{"formula": "LuAlSi", "sg": "No. 63", "xc": "RPBE", "remark": "not checked against measurements", "spin-summed Fermi surface area [Å⁻²]": 16.3, "average Fermi velocity [×10⁵ m/s]": 7.27, "electronic density of states at the Fermi energy, N(E_F) [states/(eV atom)]": 0.291}
{"formula": "Ca2Pt2Cd", "sg": "No. 71", "xc": "LAK", "remark": "not checked against measurements", "spin-summed Fermi surface area [Å⁻²]": 20.8, "average Fermi velocity [×10⁵ m/s]": 7.75, "electronic density of states at the Fermi energy, N(E_F) [states/(eV atom)]": 0.396}
{"formula": "ZrPtGa", "sg": "No. 189", "xc": "DFT-HSE06", "remark": "not checked against measurements; the lattice has imaginary phonons at 295 K in one or more functionals", "spin-summed Fermi surface area [Å⁻²]": 11.0, "average Fermi velocity [×10⁵ m/s]": 6.93, "electronic density of states at the Fermi energy, N(E_F) [states/(eV atom)]": 0.176}
{"formula": "YCoSi2", "sg": "No. 63", "xc": "DFT-HSE06", "remark": "not checked against measurements", "spin-summed Fermi surface area [Å⁻²]": 23.7, "average Fermi velocity [×10⁵ m/s]": 7.21, "electronic density of states at the Fermi energy, N(E_F) [states/(eV atom)]": 0.334}